| crystal | space group | theory | lowest optical phonon at the zone centre (negative if imaginary) [cm⁻¹] |
|---|---|---|---|
| ordered Ba0.5Sr0.5ZrO3 | No. 44 | HSE | 18.03 |